Calculated properties

Q: What does r²SCAN give for Er4(Te4O10)(SO4)4 (space group P-1)?
A: The density of states effective mass for electrons is 3.3 mₑ, the effective density of states in the conduction band at 300 K is 1.5e+20 cm⁻³, the splitting between the lowest and second-lowest conduction bands is 0.58 eV, the hole effective mass is 6.8 mₑ, the m*_DOS,h is 6.5 mₑ and the valence band effective density of states Nv at 300 K is 4.2e+20 cm⁻³.

Q: What does r2SCAN+rVV10 give for CsAuBr2Cl (space group I4/mmm)?
A: The density of states effective mass for electrons is 1.4 mₑ, the effective density of states in the conduction band at 300 K is 4.2e+19 cm⁻³, the splitting between the lowest and second-lowest conduction bands is 2.71 eV, the hole effective mass is 0.17 mₑ, the m*_DOS,h is 0.75 mₑ and the valence band effective density of states Nv at 300 K is 1.6e+19 cm⁻³.

Q: What does r2SCAN+U give for calcium vanadium oxide (CaV2O4) (space group P1)?
A: The density of states effective mass for electrons is 14 mₑ, the effective density of states in the conduction band at 300 K is 1.3e+21 cm⁻³, the energy offset of the next same-spin conduction band is 0.01 eV, the hole effective mass is 8.3 mₑ, the m*_DOS,h is 6.0 mₑ and the valence band effective density of states Nv at 300 K is 3.7e+20 cm⁻³.

Task: estimate the r²SCAN result for Bi2O(PO4) (space group C2/c).
Answer: density of states effective mass for electrons 2.6 mₑ, effective density of states in the conduction band at 300 K 1e+20 cm⁻³, splitting between the lowest and second-lowest conduction bands 0.15 eV, hole effective mass 1.5 mₑ, m*_DOS,h 3.2 mₑ and valence band effective density of states Nv at 300 K 1.4e+20 cm⁻³

Task: estimate the r2SCAN+rVV10 result for C12H9NO4S2 (space group P-1).
Answer: density of states effective mass for electrons 4.4 mₑ, effective density of states in the conduction band at 300 K 2.3e+20 cm⁻³, splitting between the lowest and second-lowest conduction bands 0.08 eV, hole effective mass 3.2 mₑ, m*_DOS,h 5.4 mₑ and valence band effective density of states Nv at 300 K 3.2e+20 cm⁻³

Q: What does r²SCAN give for manganese indium titanium selenide (MnInTiSe3) (space group P2_1/m)?
A: The density of states effective mass for electrons is 3.2 mₑ, the effective density of states in the conduction band at 300 K is 1.5e+20 cm⁻³, the energy offset of the next same-spin conduction band is 0.00 eV, the hole effective mass is 1.4 mₑ, the m*_DOS,h is 2.6 mₑ and the valence band effective density of states Nv at 300 K is 1.1e+20 cm⁻³.

Task: estimate the r²SCAN result for lithium copper titanium sulfide (LiCu3TiS4) (space group P-43m).
Answer: density of states effective mass for electrons 3.6 mₑ, effective density of states in the conduction band at 300 K 1.7e+20 cm⁻³, splitting between the lowest and second-lowest conduction bands 0.35 eV, hole effective mass 0.96 mₑ, m*_DOS,h 2.1 mₑ and valence band effective density of states Nv at 300 K 7.8e+19 cm⁻³

Task: estimate the r²SCAN result for BaScF5 (space group Immm).
Answer: density of states effective mass for electrons 9.8 mₑ, effective density of states in the conduction band at 300 K 7.7e+20 cm⁻³, splitting between the lowest and second-lowest conduction bands 0.22 eV, hole effective mass 11 mₑ, m*_DOS,h 26 mₑ and valence band effective density of states Nv at 300 K 3.3e+21 cm⁻³

Task: estimate the r2SCAN+rVV10 result for cesium barium uranium selenide (Cs2BaU2Se7) (space group I4/mmm).
Answer: density of states effective mass for electrons 9.3 mₑ, effective density of states in the conduction band at 300 K 7.1e+20 cm⁻³, energy offset of the next same-spin conduction band 0.00 eV, hole effective mass 1.2 mₑ, m*_DOS,h 2.5 mₑ and valence band effective density of states Nv at 300 K 1e+20 cm⁻³

Task: estimate the r²SCAN result for Sr7GeN6 (space group Pbcn).
Answer: density of states effective mass for electrons 0.31 mₑ, effective density of states in the conduction band at 300 K 4.3e+18 cm⁻³, splitting between the lowest and second-lowest conduction bands 0.79 eV, hole effective mass 7.6 mₑ, m*_DOS,h 12 mₑ and valence band effective density of states Nv at 300 K 9.8e+20 cm⁻³

Task: estimate the r²SCAN result for BaSrInSbO6 (space group F-43m).
Answer: density of states effective mass for electrons 0.23 mₑ, effective density of states in the conduction band at 300 K 2.7e+18 cm⁻³, splitting between the lowest and second-lowest conduction bands 3.70 eV, hole effective mass 2.0 mₑ, m*_DOS,h 6.2 mₑ and valence band effective density of states Nv at 300 K 3.8e+20 cm⁻³

Task: estimate the r2SCAN+rVV10 result for RbInPo2 (space group I4/mcm).
Answer: density of states effective mass for electrons 0.26 mₑ, effective density of states in the conduction band at 300 K 3.3e+18 cm⁻³, splitting between the lowest and second-lowest conduction bands 1.73 eV, hole effective mass 0.73 mₑ, m*_DOS,h 2.0 mₑ and valence band effective density of states Nv at 300 K 7.3e+19 cm⁻³

Q: What does r2SCAN+rVV10 give for C10H6Cl3NO2S (space group P-1)?
A: The density of states effective mass for electrons is 8.0 mₑ, the effective density of states in the conduction band at 300 K is 5.7e+20 cm⁻³, the splitting between the lowest and second-lowest conduction bands is 0.13 eV, the hole effective mass is 8.0 mₑ, the m*_DOS,h is 7.2 mₑ and the valence band effective density of states Nv at 300 K is 4.8e+20 cm⁻³.

Q: What does r2SCAN+U+rVV10 give for C4H6CoO6 (space group P2_1/c)?
A: The density of states effective mass for electrons is 18 mₑ, the effective density of states in the conduction band at 300 K is 2e+21 cm⁻³, the energy offset of the next same-spin conduction band is 0.98 eV, the hole effective mass is 11 mₑ, the in-plane mh* is 7.8 mₑ and the m*_DOS,h is 15 mₑ.

Q: What does r²SCAN give for rubidium potassium rhenium oxide (Rb2KReO4) (space group I-4)?
A: The density of states effective mass for electrons is 4.5 mₑ, the effective density of states in the conduction band at 300 K is 2.4e+20 cm⁻³, the splitting between the lowest and second-lowest conduction bands is 0.14 eV, the hole effective mass is 6.9 mₑ, the m*_DOS,h is 13 mₑ and the valence band effective density of states Nv at 300 K is 1.2e+21 cm⁻³.

Task: estimate the r2SCAN+rVV10 result for C5H7Cl2NO2 (space group P2_1/c).
Answer: density of states effective mass for electrons 3.6 mₑ, effective density of states in the conduction band at 300 K 1.7e+20 cm⁻³, splitting between the lowest and second-lowest conduction bands 0.00 eV, hole effective mass 6.2 mₑ, m*_DOS,h 7.9 mₑ and valence band effective density of states Nv at 300 K 5.6e+20 cm⁻³

Task: estimate the r2SCAN+rVV10 result for strontium cerium thorium phosphide (Sr4CeTh3P8) (space group R-3m).
Answer: density of states effective mass for electrons 16 mₑ, effective density of states in the conduction band at 300 K 1.6e+21 cm⁻³, splitting between the lowest and second-lowest conduction bands 0.00 eV, hole effective mass 0.73 mₑ, m*_DOS,h 1.2 mₑ and valence band effective density of states Nv at 300 K 3.4e+19 cm⁻³

Task: estimate the r²SCAN result for praseodymium thulium sulfide (PrTmS3) (space group P2_1/m).
Answer: density of states effective mass for electrons 0.44 mₑ, effective density of states in the conduction band at 300 K 7.4e+18 cm⁻³, splitting between the lowest and second-lowest conduction bands 0.21 eV, hole effective mass 0.80 mₑ, m*_DOS,h 0.83 mₑ and valence band effective density of states Nv at 300 K 1.9e+19 cm⁻³

Q: What does r²SCAN give for neodymium tantalum oxide (NdTa3O9) (space group P2_1/m)?
A: The density of states effective mass for electrons is 1.1 mₑ, the effective density of states in the conduction band at 300 K is 2.9e+19 cm⁻³, the splitting between the lowest and second-lowest conduction bands is 0.15 eV, the hole effective mass is 3.8 mₑ, the m*_DOS,h is 11 mₑ and the valence band effective density of states Nv at 300 K is 8.6e+20 cm⁻³.

Q: What does r²SCAN give for rubidium sodium hafnium fluoride (RbNaHfF6) (space group P-31c)?
A: The density of states effective mass for electrons is 0.61 mₑ, the effective density of states in the conduction band at 300 K is 1.2e+19 cm⁻³, the splitting between the lowest and second-lowest conduction bands is 0.68 eV, the hole effective mass is 38 mₑ, the m*_DOS,h is 39 mₑ and the valence band effective density of states Nv at 300 K is 6.1e+21 cm⁻³.

Q: What does r2SCAN+rVV10 give for (NH4)2PO2NH2S (space group P-1)?
A: The density of states effective mass for electrons is 0.46 mₑ, the effective density of states in the conduction band at 300 K is 7.9e+18 cm⁻³, the splitting between the lowest and second-lowest conduction bands is 1.25 eV, the hole effective mass is 5.9 mₑ, the m*_DOS,h is 5.4 mₑ and the valence band effective density of states Nv at 300 K is 3.1e+20 cm⁻³.

Task: estimate the r2SCAN+rVV10 result for C12H12CoN8 (space group P21/c).
Answer: density of states effective mass for electrons 9.4 mₑ, effective density of states in the conduction band at 300 K 7.3e+20 cm⁻³, energy offset of the next same-spin conduction band 0.00 eV, hole effective mass 2.2 mₑ, m*_DOS,h 3.8 mₑ and valence band effective density of states Nv at 300 K 1.8e+20 cm⁻³

Q: What does r²SCAN give for Tl2CuRhF6 (space group Fm-3m)?
A: The density of states effective mass for electrons is 1.7 mₑ, the effective density of states in the conduction band at 300 K is 5.5e+19 cm⁻³, the splitting between the lowest and second-lowest conduction bands is 1.19 eV, the hole effective mass is 1.5 mₑ, the m*_DOS,h is 15 mₑ and the valence band effective density of states Nv at 300 K is 1.4e+21 cm⁻³.

Task: estimate the r2SCAN+rVV10 result for rubidium terbium holmium telluride (Rb3Tb2HoTe6) (space group C2/m).
Answer: density of states effective mass for electrons 1.3 mₑ, effective density of states in the conduction band at 300 K 3.8e+19 cm⁻³, splitting between the lowest and second-lowest conduction bands 0.23 eV, hole effective mass 0.52 mₑ, m*_DOS,h 1.0 mₑ and valence band effective density of states Nv at 300 K 2.7e+19 cm⁻³

Q: What does r2SCAN+rVV10 give for C21H13NOS2 (space group P-1)?
A: The density of states effective mass for electrons is 4.0 mₑ, the effective density of states in the conduction band at 300 K is 2e+20 cm⁻³, the splitting between the lowest and second-lowest conduction bands is 0.26 eV, the hole effective mass is 7.2 mₑ, the m*_DOS,h is 5.2 mₑ and the valence band effective density of states Nv at 300 K is 3e+20 cm⁻³.

Task: estimate the r2SCAN+rVV10 result for K3H2I3 (space group C2/m).
Answer: density of states effective mass for electrons 0.58 mₑ, effective density of states in the conduction band at 300 K 1.1e+19 cm⁻³, splitting between the lowest and second-lowest conduction bands 0.44 eV, hole effective mass 2.5 mₑ, m*_DOS,h 3.1 mₑ and valence band effective density of states Nv at 300 K 1.4e+20 cm⁻³

Q: What does r2SCAN+rVV10 give for BaAg2GeSe2S2 (space group C2)?
A: The density of states effective mass for electrons is 0.20 mₑ, the effective density of states in the conduction band at 300 K is 2.3e+18 cm⁻³, the splitting between the lowest and second-lowest conduction bands is 2.04 eV, the hole effective mass is 0.50 mₑ, the m*_DOS,h is 0.51 mₑ and the valence band effective density of states Nv at 300 K is 9.2e+18 cm⁻³.

Q: What does r²SCAN give for rhombohedral aluminum carbide (space group R-3m)?
A: The density of states effective mass for electrons is 0.99 mₑ, the effective density of states in the conduction band at 300 K is 2.5e+19 cm⁻³, the splitting between the lowest and second-lowest conduction bands is 1.10 eV, the hole effective mass is 1.9 mₑ, the m*_DOS,h is 4.0 mₑ and the valence band effective density of states Nv at 300 K is 2e+20 cm⁻³.

Task: estimate the r²SCAN result for CsLiGa2H8 (space group R-3).
Answer: density of states effective mass for electrons 1.5 mₑ, effective density of states in the conduction band at 300 K 4.7e+19 cm⁻³, splitting between the lowest and second-lowest conduction bands 0.43 eV, hole effective mass 2.8 mₑ, m*_DOS,h 8.8 mₑ and valence band effective density of states Nv at 300 K 6.6e+20 cm⁻³

Q: What does r2SCAN+U give for barium cobalt oxide (Ba5Co5O14) (space group C2)?
A: The density of states effective mass for electrons is 9.4 mₑ, the effective density of states in the conduction band at 300 K is 7.2e+20 cm⁻³, the energy offset of the next same-spin conduction band is 0.00 eV, the absolute energy difference between the majority- and minority-spin conduction band edges is 0.38 eV, the hole effective mass is 3.9 mₑ and the m*_DOS,h is 3.9 mₑ.

Q: What does r²SCAN give for BaP2TeO8 (space group R32)?
A: The density of states effective mass for electrons is 5.2 mₑ, the effective density of states in the conduction band at 300 K is 3e+20 cm⁻³, the splitting between the lowest and second-lowest conduction bands is 0.00 eV, the hole effective mass is 7.7 mₑ, the m*_DOS,h is 14 mₑ and the valence band effective density of states Nv at 300 K is 1.3e+21 cm⁻³.

Task: estimate the r2SCAN+rVV10 result for C10H10Cl2N2O (space group P-1).
Answer: density of states effective mass for electrons 5.9 mₑ, effective density of states in the conduction band at 300 K 3.6e+20 cm⁻³, splitting between the lowest and second-lowest conduction bands 0.12 eV, hole effective mass 4.0 mₑ, m*_DOS,h 5.9 mₑ and valence band effective density of states Nv at 300 K 3.6e+20 cm⁻³